Computed values

Within PBE+D3(BJ), WTiSSe3 (P3m1) (-4.5% biaxial strain in the (0001) plane, other dimensions held) is found to have a mean distance to the closest neighbouring atom of 2.471 angstrom, a shortest bond length from Se to its first coordination sphere of 2.500 angstrom and a longest Se bond length in the first coordination shell of 2.522 angstrom.
Within PBEsol, Al8NAs4Sb3 (P3m1) (on the lattice of Ga8NAs4Sb3) is found to have a mean distance to the closest neighbouring atom of 2.407 angstrom and a mean distance between the Al site and its first-shell neighbors of 2.472 angstrom.